Computed values

hydroxylated anatase-phase TiO2 (001), terminal OH site density 4.7 per nm², reaction O-H* + TiF4 → O-TiF3* + HF (first ligand exchange), A = 1.28 nm² per surface cell
functional: r2SCAN+rVV10
remark: the saddle covers only part of the step
QTAIM (Bader) charge of the reacting Ti atom at the transition state: 2.45 e
QTAIM (Bader) charge of the reacting F atom at the transition state: -0.71 e

a single Rh adatom on monolayer 1T-PtS2
functional: rev-vdW-DF2
remark: the same calculation in r2SCAN+rVV10 missed its lab check on metal adatoms
ΔE_ads from the free atom (negative = exothermic): -3.392 eV

RhSi [Pnma], I trapped at a vacancy of Si, I next to 6 Rh and 4 Si
functional: DFT-r2SCAN
d_min(I-Rh): 2.55 Å
d_min(I-Si): 2.88 Å
off-centre distance of iodine from the closest ideal silicon site (vacated): 0.13 Å

gaseous Zr(NMe2)3(SMe), name: tris(dimethylamido)(methanethiolato)zirconium
functional: ωB97X-D3(BJ)
ZPVE: 7.758 eV

gaseous SiMe2(SiMe3), name: dimethyl(trimethylsilyl)silicon
functional: binary-encounter-Bethe (BEB) theory on G0W0 levels//ωB97X-D3(BJ)
remark: not checked against measurements
total electron impact ionisation cross-section at 50 eV: 23.5 Å²
total electron impact ionisation cross-section at 70 eV: 24.1 Å²
total electron impact ionisation cross-section at 100 eV: 22.8 Å²
total electron impact ionisation cross-section at 200 eV: 17.3 Å²
total electron impact ionisation cross-section at 500 eV: 9.82 Å²
total electron impact ionisation cross-section at 1000 eV: 5.87 Å²

the reaction CH3C(CH2)(CH3)NH2* → CH3C(CH)(CH3)NH2* + H* on Co(0001)
functional: rev-vdW-DF2
length of the breaking C-H bond in the transition state: 1.61 Å
abs(ν_imag) at the TS, rigid slab: 876 cm-1
Bader charge on the adsorbate in the transition state (net): -0.37 e
ZPE difference between transition state and initial state: -0.14 eV

reaction Rh(acac)(cod)* → Rh(cod)* + acac* on Rh(111) precovered with 7.6 O per nm², 1.57 nm² cell, acac: acetylacetonate, cod: 1,5-cyclooctadiene
functional: r2SCAN+rVV10//rev-vdW-DF2
remark: the same calculation in rev-vdW-DF2 missed its lab check on clean surfaces' barriers; the layer rearranges into a higher form than its reference, and a lower one may exist; the layer has a lower arrangement that the search missed; the search may have missed a lower arrangement of the layer; the slab's lower magnetic state isn't used
Ea from the adsorbed reactant: 1.05 eV

Ge(111) whose top-layer Ge atoms each carry one H, etch step (*Ge)GeCl3 + H(g) → *Ge• + GeHCl3(g) (H• breaking the last Ge-Ge back bond), surface area of 1.25 nm² per cell
functional: HSE06-D3(BJ)//r2SCAN+rVV10
remark: not checked against measurements; its electronic state is in doubt
energy of the separated products relative to the separated reactants: -0.11 eV
ΔE_rxn (separated reactants → adsorbed products, before desorption): -0.54 eV
desorption energy of the gaseous reaction product: 0.43 eV

cubic tungsten nitride WN [Pm-3m, cubic], He_{i} diffusion, highest TS for 3D diffusion, He coordination: 6 N, off-lattice host N
functional: DFT-r2SCAN
remark: rough, from a coarse k-mesh
trace of the relaxation volume tensor: 11.6 Å^3

gaseous acetic acid (AcOH), C atom (bonded to 3 H and C), one molecule in free space
functional: CCSD(T) with a fixed core hole on r2SCAN+rVV10 geometries
ΔEB(C 1s) relative to C bound to 4 H in CH4(g): 0.72 eV

hafnium zirconium oxide HfZrO4 [Pc, monoclinic], W_{Hf}–H_{i} complex, polar orthorhombic phase, Hf and Zr in alternate (001) planes, charge +1, spin 1, about C1 symmetry, nucleus: Zr with 7 O at 2.03 to 2.27 Å, 3.37 Å from the atom with the most spin
functional: DFT-HSE06
Voronoi atomic spin population ρ: 0.005 electrons
spin-up minus spin-down s occupation in the atom's PAW sphere: 0.002 electrons
d-orbital spin population in the atom's PAW sphere: 0.003 electrons

Cl2 adsorbed on bare wurtzite ZnO(10-10), coverage 0.75 per nm², reacted: split into 2 × Cl (on Zn), 1 Cl-Cl bond opened
functional: r2SCAN+rVV10
remark: not checked against measurements; other products may be lower
reaction energy for chemisorption from the gas, with reaction at the surface (negative = exothermic): -1.52 eV